Computed values

| crystal | space group | case | experiment | theory | result |
|---|---|---|---|---|---|
| Zr2Ni3Sn2(11-20) slab | #160 | t_film = 8.7 Å | - | HISS | D(E) averaged from about 0.2 eV below to about 0.2 eV above E_F 0.370 states/eV per atom |
| Bi(10-11) slab | #194 | t_film = 7.7 Å | Bi (R-3m): work function 4.17 eV (contact potential) | DFT (LDA) | vacuum work function 4.5 eV |
| La2RhZn3 | #25 | Cu incorporated on the Rh sublattice (Cu_{Rh}), 1/4 substitution | - | r2SCAN+rVV10 | D(E) averaged from about 0.4 eV below to about 0.4 eV above E_F 0.714 states/eV per atom |
| CaMnFeGe2(100) slab | #119 | t_film = 3.9 Å | - | r2SCAN+SOC | calculated band gap 0.0 eV |